Calculated properties

RbSnIO6 (space group P6_322, no. 182)
functional: r2SCAN+rVV10
magnetization M: 0.0 Bohr magnetons per atom

GdTh2As2Te (space group P6_3/mmc, no. 194)
functional: r2SCAN+rVV10
remark: the magnetic order is undecided
magnetization M: 0.0 Bohr magnetons per atom

Mo7O(P2O7)6 (space group Pm, no. 6)
functional: r2SCAN+U
remark: the magnetic order is undecided
magnetization M: 0.0 Bohr magnetons per atom

Mg2H(BH4)3 (space group R32, no. 155)
functional: r2SCAN
magnetization M: 0.0 Bohr magnetons per atom

double perovskite Cs2NaScBr6 (space group Fm-3m, no. 225)
functional: PBE
magnetization M: 0.0 Bohr magnetons per atom

double perovskite Y2CoMnO6
functional: r2SCAN
magnetization M: 0.0 Bohr magnetons per atom

Na2RuTaO6 (space group P2_1/m, no. 11)
functional: r2SCAN
magnetization M: 0.0 Bohr magnetons per atom

Li2ZnO2 (space group Fdd2, no. 43)
functional: r2SCANh
magnetization M: 0.0 Bohr magnetons per atom

Rb3BP2 (space group C2/c, no. 15)
functional: r2SCAN
magnetization M: 0.0 Bohr magnetons per atom

LuScO3 (space group Pnma)
functional: HSE06
magnetization M: 0.0 Bohr magnetons per atom

SrLa2O4 (space group Pm)
functional: r2SCAN
magnetization M: 0.0 Bohr magnetons per atom

yttrium oxytungstate (Y2WO6) (space group P2/c, no. 13)
functional: r2SCANh
magnetization M: 0.0 Bohr magnetons per atom

RbWF7 (space group P6_3mc, no. 186)
functional: PBE
magnetization M: 0.0 Bohr magnetons per atom

CsCuThSe3 (space group Cmcm, no. 63)
functional: r2SCAN
magnetization M: 0.0 Bohr magnetons per atom

GdMgNiSn (space group F-43m)
functional: PBE
magnetization M: 0.0 Bohr magnetons per atom

ZrFeSi (space group Pnma, no. 62)
functional: r2SCAN
magnetization M: 0.7 Bohr magnetons per atom

Cu2MgO4 (space group P-1, no. 2)
functional: LDA
magnetization M: 0.0 Bohr magnetons per atom

Os4Al5 (space group I4/mmm, no. 139)
functional: r2SCAN
magnetization M: 0.0 Bohr magnetons per atom

PaUTi (space group P-6m2, no. 187)
functional: r2SCAN
remark: the magnetic order is undecided
magnetization M: 0.2 Bohr magnetons per atom

Tl2AlCrF6 (space group I4/mmm, no. 139)
functional: r2SCANh
magnetization M: 0.0 Bohr magnetons per atom

KIOF4 (space group P2_1/m, no. 11)
functional: r2SCAN
magnetization M: 0.0 Bohr magnetons per atom

HfVF6 (space group Fm-3m, no. 225)
functional: r2SCAN+U
magnetization M: 0.0 Bohr magnetons per atom

NiMn2Cr2O8 (space group P1, no. 1)
functional: r2SCAN
remark: the magnetic order is undecided
magnetization M: 0.2 Bohr magnetons per atom

RbI (space group P63/mmc)
functional: r2SCAN
magnetization M: 0.0 Bohr magnetons per atom

TbTaON2 (space group Pnma)
functional: PBE
remark: 4f moments left out
magnetization M: 0.0 Bohr magnetons per atom

KLiTe (space group P4/nmm, no. 129)
functional: HSEsol
magnetization M: 0.0 Bohr magnetons per atom

Cr3CNCl2 (space group R3m, no. 160)
functional: r2SCAN+rVV10
remark: the magnetic order is undecided
magnetization M: 0.4 Bohr magnetons per atom

tricobalt phosphide (Co3P) (space group Pnma, no. 62)
functional: r2SCAN
magnetization M: 0.9 Bohr magnetons per atom

HfIrSe4 (space group P2/m)
functional: r2SCAN
magnetization M: 0.0 Bohr magnetons per atom

Li2PtBr5 (space group P-1, no. 2)
functional: r2SCAN+rVV10
magnetization M: 0.0 Bohr magnetons per atom

CuPt-ordered Ga2SbAs
functional: PBE
magnetization M: 0.0 Bohr magnetons per atom

Li2Mn9O16 (space group P-4, no. 81)
functional: r2SCAN+U
magnetization M: 0.6 Bohr magnetons per atom